Within r2SCAN+rVV10, Cs4ReO5 (I4) is found to have an unsigned on-site spin magnetic moment (Re, w/ SOC) of 0.32 μ_B and a total spin moment (SOC included) of 0.96 μB per formula unit.
tetragonal Li3BiO4 (P42/mnm) was studied in GW (G₀W₀@r2SCAN), where its calculated band gap equals 3.2 eV.
hexagonal Sr3Ga2Al4 (P-6m2) was studied in r2SCAN, where its DOS at the Fermi level equals 0.35 per eV per atom.
tetragonal K2GaI5 (I4mm) was studied in r2SCAN+rVV10 shifted to the HSE06 gap, where its calculated onset energy in excess of the band gap Eg equals 0.24 eV, its absorption threshold for vertical transitions at α = 10 μm⁻¹ equals 2.73 eV, its linear absorption coefficient (direct transitions, 589 nm) equals 0.00 per μm and its ideal PCE at 0.5 μm absorber thickness (direct transitions only) equals 14.2 %.
monoclinic Rh2SnTe (P21/c) was studied in r2SCAN, where its tin electric field gradient (Vzz) equals 13.0 ×10²¹ V/m², its electric field gradient asymmetry η at the tin nucleus equals 0.63, its tellurium electric field gradient (Vzz) equals -9.73 ×10²¹ V/m² and its electric field gradient asymmetry η at the tellurium nucleus equals 0.98.
AgAlSiSe4 (I-4) was studied in r2SCAN+rVV10, where its formation energy from the elements equals -0.6 eV atom⁻¹.
trigonal ThPaNi2As2 (P-3m1) was studied in r2SCAN, where its ⟨q_Bader⟩(Th) equals 1.73 e, its ⟨q_Bader⟩(Pa) equals 1.64 e, its ⟨q_Bader⟩(Ni) equals -0.57 e and its ⟨q_Bader⟩(As) equals -1.12 e.
trigonal AcMgIO6 (P312) was studied in HSE06, where its calculated band gap equals 4.6 eV.
Within r2SCAN, the 193Ir Mössbauer spectrum of LaIr3Al2 (P6/mmm) is found to have an Ir isomer shift relative to Ir metal of 0.30 mm/s.
orthorhombic LaPt5Si2 (Immm) was studied in r2SCAN, where its Drude plasma frequency equals 3.52 eV, its root-mean-square Fermi velocity equals 4.53 ×10⁵ m/s, its ρ0λ product equals 20.0 ×10⁻¹⁶ Ω m², its minimum plasma frequency equals 3.28 eV, its maximum Drude plasma frequency equals 3.93 eV and its resistivity scaling figure of merit ρλ for the best axis equals 15.7 ×10⁻¹⁶ Ω m².
Rb2CuMnS4 (Fddd) was studied in HSE06, where its calculated band gap equals 0.6 eV.
Within HSE06, rhombohedral K2MnNb6Cl18 (R-3) is found to have a calculated band gap of 1.6 eV.